First-principles data

Compound, Case, Theory, Remark, Result
gaseous Sn(SH)4, name: tetrakis(sulfanyl)tin, binary-encounter-Bethe (BEB) theory on G0W0 levels//ωB97X-D3(BJ), this method missed its lab check, maximum total electron-impact ionization cross section 20.9 Å²
gaseous AlHI2, name: hydridodiiodoaluminium, binary-encounter-Bethe (BEB) theory on Hartree-Fock orbitals with an ωB97M-V threshold, this method missed its lab check, maximum total electron-impact ionization cross section 13.7 Å²
gaseous CBrI3, name: bromotriiodomethane, binary-encounter-Bethe (BEB) theory on G0W0 levels//ωB97X-D3(BJ), this method missed its lab check, maximum total electron-impact ionization cross section 22.9 Å²
gaseous BiF3, name: bismuth trifluoride, binary-encounter-Bethe (BEB) theory on Hartree-Fock orbitals with an ωB97M-V threshold, this method missed its lab check, maximum total electron-impact ionization cross section 6.19 Å²
gaseous SiCpF3, name: (cyclopentadienyl)trifluorosilane, binary-encounter-Bethe (BEB) theory on Hartree-Fock orbitals with an ωB97M-V threshold, this method missed its lab check, maximum total electron-impact ionization cross section 14.7 Å²
gaseous SiCl3(OAc), name: (acetato)trichlorosilane, binary-encounter-Bethe (BEB) theory on Hartree-Fock orbitals with an ωB97M-V threshold, this method missed its lab check, maximum total electron-impact ionization cross section 17.3 Å²
gaseous Ru(O)H2, name: dihydridooxoruthenium, binary-encounter-Bethe (BEB) theory on G0W0 levels//ωB97X-D3(BJ), not checked against measurements, maximum total electron-impact ionization cross section 8.38 Å²; electron impact energy at maximum σ_ion 80 eV
gaseous SeI4, name: selenium tetraiodide, binary-encounter-Bethe (BEB) theory on Hartree-Fock orbitals with an ωB97M-V threshold, this method missed its lab check, maximum total electron-impact ionization cross section 24.9 Å²
gaseous Fe(acac)2, name: bis(acetylacetonato)iron, binary-encounter-Bethe (BEB) theory on G0W0 levels//ωB97X-D3(BJ), not checked against measurements, maximum total electron-impact ionization cross section 35.4 Å²; electron impact energy at maximum σ_ion 83 eV
gaseous InI2, name: indium diiodide, binary-encounter-Bethe (BEB) theory on Hartree-Fock orbitals with an ωB97M-V threshold, this method missed its lab check, maximum total electron-impact ionization cross section 14.5 Å²
gaseous PdO(OH), name: hydroxooxopalladium, binary-encounter-Bethe (BEB) theory on G0W0 levels//ωB97X-D3(BJ), not checked against measurements, maximum total electron-impact ionization cross section 9.39 Å²; electron impact energy at maximum σ_ion 90 eV
gaseous GeH3(NH2), name: aminogermane, binary-encounter-Bethe (BEB) theory on G0W0 levels//ωB97X-D3(BJ), this method missed its lab check, maximum total electron-impact ionization cross section 7.54 Å²
gaseous AlMeF2, name: difluoro(methyl)aluminium, binary-encounter-Bethe (BEB) theory on Hartree-Fock orbitals with an ωB97M-V threshold, this method missed its lab check, maximum total electron-impact ionization cross section 6.87 Å²
gaseous GaHI2, name: hydridodiiodogallium, binary-encounter-Bethe (BEB) theory on Hartree-Fock orbitals with an ωB97M-V threshold, this method missed its lab check, maximum total electron-impact ionization cross section 13.5 Å²
gaseous HfCl3(OMe), name: trichloro(methoxo)hafnium, binary-encounter-Bethe (BEB) theory on G0W0 levels//ωB97X-D3(BJ), not checked against measurements, maximum total electron-impact ionization cross section 18.6 Å²; electron impact energy at maximum σ_ion 73 eV
gaseous GaMe2(NMe2), name: (dimethylamido)dimethylgallium, binary-encounter-Bethe (BEB) theory on G0W0 levels//ωB97X-D3(BJ), this method missed its lab check, maximum total electron-impact ionization cross section 18.5 Å²
gaseous SnCl4, name: tin tetrachloride, binary-encounter-Bethe (BEB) theory on G0W0 levels//ωB97X-D3(BJ), this method missed its lab check, maximum total electron-impact ionization cross section 16.3 Å²
gaseous SeOF4, name: tetrafluorooxoselenium, binary-encounter-Bethe (BEB) theory on Hartree-Fock orbitals with an ωB97M-V threshold, this method missed its lab check, maximum total electron-impact ionization cross section 7.35 Å²
gaseous P(OEt)2, name: diethoxophosphorus, binary-encounter-Bethe (BEB) theory on G0W0 levels//ωB97X-D3(BJ), this method missed its lab check, maximum total electron-impact ionization cross section 18.4 Å²
gaseous GeMe3(SiMe3), name: trimethyl(trimethylsilyl)germane, binary-encounter-Bethe (BEB) theory on Hartree-Fock orbitals with an ωB97M-V threshold, this method missed its lab check, maximum total electron-impact ionization cross section 24.5 Å²
gaseous SiHF2Br, name: bromodifluorosilane, binary-encounter-Bethe (BEB) theory on Hartree-Fock orbitals with an ωB97M-V threshold, this method missed its lab check, maximum total electron-impact ionization cross section 8.03 Å²
gaseous Ga(allyl)Me2, name: (allyl)dimethylgallium, binary-encounter-Bethe (BEB) theory on Hartree-Fock orbitals with an ωB97M-V threshold, this method missed its lab check, maximum total electron-impact ionization cross section 16.4 Å²
gaseous GaCl2(NEtMe), name: dichloro(ethylmethylamido)gallium, binary-encounter-Bethe (BEB) theory on G0W0 levels//ωB97X-D3(BJ), this method missed its lab check, maximum total electron-impact ionization cross section 20.3 Å²
gaseous SiMe2(NC4H8), name: dimethyl(pyrrolidino)silicon, binary-encounter-Bethe (BEB) theory on G0W0 levels//ωB97X-D3(BJ), this method missed its lab check, maximum total electron-impact ionization cross section 23.9 Å²
gaseous MnCp(CO)2(NCMe), name: (acetonitrile)dicarbonyl(cyclopentadienyl)manganese, binary-encounter-Bethe (BEB) theory on G0W0 levels//ωB97X-D3(BJ), not checked against measurements, maximum total electron-impact ionization cross section 30.2 Å²; electron impact energy at maximum σ_ion 81 eV
gaseous ZnEt(OH), name: ethyl(hydroxo)zinc, binary-encounter-Bethe (BEB) theory on G0W0 levels//ωB97X-D3(BJ), this method missed its lab check, maximum total electron-impact ionization cross section 11.0 Å²
gaseous SbH2(OtBu), name: (tert-butoxo)dihydridoantimony, binary-encounter-Bethe (BEB) theory on G0W0 levels//ωB97X-D3(BJ), this method missed its lab check, maximum total electron-impact ionization cross section 18.8 Å²
gaseous RuCl(CO), name: carbonylchlororuthenium, binary-encounter-Bethe (BEB) theory on G0W0 levels//ωB97X-D3(BJ), not checked against measurements; a ground state's spin is unsure, maximum total electron-impact ionization cross section 12.5 Å²; electron impact energy at maximum σ_ion 76 eV
gaseous RhF(CO)2, name: dicarbonylfluororhodium, binary-encounter-Bethe (BEB) theory on G0W0 levels//ωB97X-D3(BJ), not checked against measurements, maximum total electron-impact ionization cross section 12.7 Å²; electron impact energy at maximum σ_ion 94 eV
gaseous Fe(acac), name: (acetylacetonato)iron, binary-encounter-Bethe (BEB) theory on G0W0 levels//ωB97X-D3(BJ), not checked against measurements; a ground state's spin is unsure, maximum total electron-impact ionization cross section 19.3 Å²; electron impact energy at maximum σ_ion 82 eV
gaseous InClI, name: chloroiodoindium, binary-encounter-Bethe (BEB) theory on G0W0 levels//ωB97X-D3(BJ), this method missed its lab check, maximum total electron-impact ionization cross section 13.4 Å²
gaseous As(OH)(OiPr)2, name: hydroxydiisopropoxyarsine, binary-encounter-Bethe (BEB) theory on Hartree-Fock orbitals with an ωB97M-V threshold, this method missed its lab check, maximum total electron-impact ionization cross section 22.8 Å²